Calculated properties

r2SCAN gives a (10-10) slab of wurtzite CdTe (P63mc) (7.9 Å thick) a surface energy σ of 0.23 J/m2.

HSE06 gives a (100) slab of orthorhombic CaSnO3 (11.4 Å thick) a surface energy σ of 1.36 J/m2.

HSE06 gives a (110) slab of Fe3Pt2Ni (P4/mmm) (7.5 Å thick) (remark: doubtful: it includes the strain energy of another functional's geometry) a surface energy σ of 2.05 J/m2.

HSE06 predicts that a (010) slab of NbCuTe2 (P21/m) (5.7 Å thick) (remark: doubtful: it includes the strain energy of another functional's geometry) has a surface energy σ of 0.46 J/m2.

HSE06 gives the (11-20) surface of SrMgZn2Ge2 (P-3m1) (6.4 Å film) (remark: doubtful: it includes the strain energy of another functional's geometry) a surface energy σ of 0.78 J/m2.

PET-OMAD-S (machine-learned potential) predicts that the (110) surface of HfPdCuIn (F-43m) (11.3 Å film) has a surface energy σ of 1.49 J/m2.

HSE06 gives a (10-10) slab of Ti6N2O (P-31m) (17.8 Å thick) (remark: doubtful: it includes the strain energy of another functional's geometry) a surface energy σ of 2.83 J/m2.

r2SCAN+rVV10 gives a (100) slab of NbCoAl (Pnma) (12.1 Å thick) a surface energy σ of 2.81 J/m2.